* Mg$_6$Zn$_2$Se$_5$STe$_2$ [Fmm2]: SevenNet-0 (machine-learned potential) transverse elastic wave velocity in the polycrystal 2.120 km/s, Debye temperature (elastic) 235.5 K
* Zn$_3$S$_2$Se [P2$_1$], B atom occupying a Zn lattice site (site 2 of 3), 1 of 12 replaced: LDA (remark: doubtful) cell spin magnetic moment 0.000 μB, maximum local spin moment 0.000 μB
* Fe$_5$B$_2$ [Cmmm], (100) facet, 4.3-Å-thick slab: r²SCAN theoretical energy band gap 0.00 eV
* MnAu$_2$Ga [Fm$\bar{3}$m], Cd atom occupying a Ga lattice site, 1 of 8 replaced: WC density of states within about 0.4 eV of the Fermi energy 0.425 states/eV per atom, DOS spin polarization near E$_F$ -21.45 %, cell spin magnetic moment 32.12 μB, maximum local spin moment 3.896 μB
* MgCoB [P4/nmm]: PBEsol density of states within about 0.4 eV of the Fermi energy 0.275 states/eV per atom
* Fr3IrF6 [Fm-3m]: HSE06 volume per atom 23.3 Å³ per atom
* Hf$_{10}$PtSb$_5$ [C2], neutral Sb monovacancy (next to 10 Hf), 32-site supercell: r²SCAN average nearest-neighbor outward relaxation at the defect site -0.101 Å, largest displacement of a host atom 0.359 Å
* Mg$_2$CdHgSe$_4$ [P3m1], (11$\bar{2}$0) facet, 6.4-Å-thick slab: HSE06 E$_{surf}$ 0.34 J/m2
* Ta$_7$VCr$_2$Rh$_2$ [Cm]: PBEsol polycrystalline longitudinal sound velocity 4.877 km/s, transverse elastic wave velocity in the polycrystal 2.374 km/s, Debye temperature (elastic) 318.0 K
* La$_5$IrGa$_2$ [Pbam], (010) facet, 6.0-Å-thick slab: HSE12s theoretical energy band gap 0.00 eV
* Au4InBiSb2 [I4/mmm], Ag substituting for Bi, 1 in 4: HSE06 density of states within about 0.4 eV of the Fermi energy 0.421 states/eV per atom
* Ga2NP [R3m], Si substituting for Ga (next to 4 N), 1 in 16: BEEF-vdW ΔE$_{sub}$ -0.04 eV
* Ta2Nb3V2N7 [P3m1], Cl substituting for N (site 4 of 7), 4.76% Cl: PBEsol theoretical E$_{LUMO}$ − E$_{HOMO}$ 0.000 eV
* La$_2$Ni$_4$GeP$_3$ [Cmm2], Sb atom occupying a P lattice site (site 3 of 3), 1 of 9 replaced: AM05 (remark: doubtful: it includes the strain energy of another functional's geometry) ΔE$_{sub}$ 0.94 eV
* LiAgCu16 [C2/m]: r²SCAN Li–neighbour distance averaged over the 12 closest atoms 2.565 Å, Ag–neighbour distance averaged over the 12 closest atoms 2.607 Å
* CaAu$_4$Ag$_2$ [I4/mmm]: PBEsol density of states within about 0.4 eV of the Fermi energy 0.338 states/eV per atom
* HfPt$_6$Cu [P4/mmm], Mn atom occupying a Cu lattice site, 1 of 4 replaced: r²SCAN ΔE$_{sub}$ -1.49 eV
* RuPt2CuAl8 [P422], neutral Ru-on-Pt antisite (next to 8 Al and 2 Cu), 24-atom cell, from the pure elements: HSE06 (remark: doubtful: it includes the strain energy of another functional's geometry) E$_f$ 0.70 eV
* K$_2$CdO$_2$ [Pbcn]: r²SCAN theoretical largest eigenvalue gap in the neighborhood of the Fermi level 1.833 eV, theoretical E$_{LUMO}$ − E$_{HOMO}$ 1.833 eV
* CaYPt$_2$ [Amm2], (110) facet, 10.0-Å-thick slab: HSE12s theoretical energy band gap 0.00 eV
* BaY3Ru [P63/mmc], (10-10) surface, 6.7 Å film: PET-OMAD-S (machine-learned potential) E$_{surf}$ 0.36 J/m2
* U$_2$O$_2$Te [I4/mmm], (101) facet, 3.7-Å-thick slab: r²SCAN EA 2.15 eV
* CaNbO$_3$ [R3c], Ag atom occupying a Ca lattice site, 1 of 6 replaced: HSE06 ΔE$_{sub}$ 3.72 eV
* PdTl$_2$F$_6$ [P$\bar{3}$m1]: r²SCAN average electron effective mass 3.55 m_e